Calculated properties

## IrAg5 in Cmmm
r2SCAN+SOC results
formation enthalpy: 0.26 eV/atom

## SrCuO6I in P312
DFT (PBEsol) results
formation enthalpy: -1.14 eV/atom

## MgScInGa in Pmmm, No. 47
OFR2 results
formation enthalpy: -0.42 eV/atom

## Mg6PtAg in I4/mmm, No. 139
HSE06 hybrid DFT results
formation enthalpy: -0.33 eV/atom

## TiPd2In in Fm-3m, No. 225
RPA@r2SCAN results
formation enthalpy: -0.65 eV/atom

## HfTi3Ga4Sb4 in I4mm, No. 107
r2SCAN meta-GGA results
formation enthalpy: -0.34 eV/atom

## Mo2S2SeTe in P3m1, No. 156
rVV10 results
formation enthalpy: -0.44 eV/atom

## CrCo3 in Pm-3m, No. 221
r2SCAN meta-GGA results
formation enthalpy: 0.32 eV/atom

## RbMgCuSe2 in Cmme, No. 67
r2SCAN meta-GGA results
formation enthalpy: -1.09 eV/atom

## Ga2Al2TeS3Se2 in P1, No. 1
HSE06 hybrid DFT results
formation enthalpy: -0.83 eV/atom

## Mg2PtPd in P4/mmm, No. 123
DFT (PBEsol) results
formation enthalpy: -0.77 eV/atom

## PbPtS3Te in P3m1, No. 156
r2SCAN-L results
remark: doubtful: it includes the strain energy of another functional's geometry
formation enthalpy: -0.21 eV/atom